| Formula | Symmetry | System | measured | Method | Remark | Result |
|---|---|---|---|---|---|---|
| ordered CuGaTe1.5S0.5 | Fmm2, orthorhombic | - | - | r²SCAN+rVV10 | - | average volume per atom 25 Å³ per atom |
| Ba2(BH4)As | R3m, rhombohedral | - | - | DD-RSH-CAM with spin-orbit coupling | - | calculated Eg 2.1 eV |
| GaSeBr | Pca21, orthorhombic | - | - | HSE06+D3 | - | calculated Eg 3.5 eV |
| Sr2RhIr4B4 | Fmmm, orthorhombic | - | - | r²SCAN | - | E_form -0.6 eV atom⁻¹ |
| Sn2TeI2 | R-3m, rhombohedral | - | - | r²SCAN+rVV10 | - | average volume per atom 37 Å³ per atom |
| HfNi2Si2 | I4/mmm, tetragonal | - | - | r²SCAN | - | mass per unit volume 8.76 g/cm^3; ΔE vs. competing phases -8 meV per atom; cohesive energy 5.78 eV atom⁻¹; density of states at the Fermi level 0.47 per eV per atom |
| KTaMo2O9 | Cm, monoclinic | - | - | r²SCAN | - | E_form -2.4 eV atom⁻¹ |
| Hg3Br2 | C2/m, monoclinic | - | - | r²SCAN+D4 | - | average electron effective mass 0.22 mₑ |
| LaTaN2Se | P4mm, tetragonal | temperature: 300 | - | Boltzmann equation in PET-MAD, on a structure that the potential relaxed and DFT didn't | - | orientationally averaged κph at room temperature from the BTE with MLIP force constants 8.49 W/(m K); largest principal value of the lattice thermal conductivity tensor at room temperature (machine learning interatomic potential, phonon BTE) 11.20 W/(m K); lowest directional lattice thermal conductivity at room temperature from the Boltzmann transport equation with a machine-learning interatomic potential 3.08 W/(m K); lattice thermal conductivity anisotropy ratio κ_max/κ_min at room temperature (BTE, machine-learned potential) 3.64; average isotopically pure lattice thermal conductivity at room temperature (BTE, machine-learning potential) 8.59 W/(m K); MLIP-BTE average phonon linewidth normalized by frequency at room temperature 2.0 % |
| BaIn2Br4 | Pmn21, orthorhombic | - | - | r²SCAN+rVV10, averaged at 300 K | - | direction-averaged hole mass 0.86 mₑ |
| LuIn6P7S28 | I-4 | - | - | r²SCAN+rVV10 | - | E_form -0.6 eV atom⁻¹ |
| bismuth thioiodide | P3m1, trigonal | - | - | r²SCAN, of the electrons alone, at long wavelengths | - | birefringence 0.738; optical refractive index 2.891 |
| HfGeSb2Te6 | Cm, monoclinic | gap: G0W0, wavelength: 1064, thickness: 500 | - | derived from G₀W₀@r²SCAN | - | bandgap calculated with G0W0 0.76 eV |
| Y2Ag | I4/mcm | - | - | r²SCAN+rVV10 | - | maximum atomic magnetic moment μ_max 0.24 μB; μ_0M_s 0.17 T; abs((N_↑ − N_↓)/(N_↑ + N_↓)) at EF 31 %; energy gain of the FM state over the most stable alternative spin configuration 49.2 meV per magnetic atom |
| YbRhH3 | Pm-3m, cubic | wavelength: 633, thickness: 10 | - | r²SCAN, for the best-conducting or the mean polarisation | - | first plasmon energy Ep (best-conducting or mean polarisation) 2.50 eV |
| Na6SnSb | P-6m2, hexagonal | - | - | r²SCAN, from the Fermi surface | - | average plasma frequency ωp 2.19 eV |
| Sm3TaO7 | Ama2, orthorhombic | - | - | r²SCAN | - | clamped-ion dielectric permittivity ε(∞) 4.34; lowest optical phonon frequency ω_opt(Γ) 52 cm⁻¹; highest Γ-point phonon frequency including LO–TO splitting 859 cm⁻¹; mean infrared-active phonon frequency 139 cm⁻¹ |
| lithium sodalite (Li4Al3Si3O12Cl) | - | - | - | r²SCAN | - | maximum thickness-extensional electromechanical coupling k_t² 1.0 %; maximum longitudinal piezoelectric strain coefficient 2.6 pC/N; e33,max 0.24 C m⁻²; maximum effective transverse piezoelectric coefficient e31,f 0.21 C m⁻²; highest longitudinal piezoelectric g constant 56.0 mV m/N; highest thin-film figure of merit for energy harvesting (e31,f²/ε) 0.9 GPa |
| SrPdPb | Pnma, orthorhombic | - | - | r²SCAN | - | E_form -0.7 eV atom⁻¹ |
| BaTaO3 | Pm-3m, cubic | - | - | r²SCAN | - | average interband ε2 from 800 to 2500 nm 0.2; mean absorption cross section per unit volume of a small sphere in water at wavelengths from 700 to 1350 nm 48.8 μm² per μm³; mean absorption cross section per unit volume of a small sphere in water at wavelengths from 400 to 700 nm 17.2 μm² per μm³ |
| TiSnTe | P4/nmm, tetragonal | - | - | r²SCAN+rVV10 | the magnetic order is undecided | maximum atomic magnetic moment μ_max 0.22 μB; μ_0M_s 0.03 T; abs((N_↑ − N_↓)/(N_↑ + N_↓)) at EF 18 %; energy gain of the FM state over the most stable alternative spin configuration 2.7 meV per magnetic atom |
| Ba8Pd3 | R-3, rhombohedral | - | - | r²SCAN | - | magnetic moment per atom 0.0 μB per atom |
| dipotassium ditelluride | Cmcm, orthorhombic | - | - | r²SCAN+rVV10 | - | magnetic moment per atom 0.0 μB per atom |
| HgSbAsS4 | P1, triclinic | - | - | HSE06 | - | calculated smallest direct band-gap energy Eg,dir 2.12 eV |
| PdTeBr2 | P-1 | - | - | r²SCAN+rVV10 | - | electron effective mass for density of states calculations 1.13 mₑ; m*e along the lightest axis 0.46 mₑ; m*e along the heaviest axis 0.86 mₑ; energy of the next band above the CBM at the same k-point, relative to the CBM 0.11 eV; hole density-of-states effective mass 1.62 mₑ; lowest hole effective mass in any crystal direction 0.56 mₑ |
| double perovskite barium indium tantalate | - | temperature: 600, bands: hse06, doping: 21 | - | Boltzmann transport with scattering in proportion to the density of states (r²SCAN's bands fitted to HSE06's, with spin-orbit coupling) | - | Seebeck coefficient at 600 K and an electron concentration of 10²¹ cm⁻³ with a scattering rate proportional to the density of states -202 μV K⁻¹; thermopower at 600 K for hole doping of 10²¹ cm⁻³ in the DOS scattering model 206 μV K⁻¹ |
| CaIn2P2 | R-3m | - | - | r²SCAN, averaged at 300 K | - | direction-averaged hole mass 0.217 mₑ |
| LaRhC2 | Amm2 | - | - | r²SCAN | - | E_form -0.4 eV atom⁻¹ |
| NaTaWB6 | Pbam, orthorhombic | - | - | r²SCAN | - | average volume per atom 10 Å³ per atom |
| cotunnite-type strontium dichloride | Pnma, orthorhombic | - | SrCl2 (Fm-3m): band gap 7.5 eV | r²SCAN+rVV10 | - | calculated Eg 5.9 eV |
| scandium trialuminide | I4/mmm, tetragonal | - | - | linear response in r²SCAN | - | electron-phonon coupling constant λ 0.30 |
| NaNbTe2 | R3m, rhombohedral | gap: G0W0, wavelength: 1064, thickness: 500 | - | r²SCAN with independent particles and G0W0's gap | - | high-frequency dielectric constant ε∞ in the independent-particle approximation 13.44 |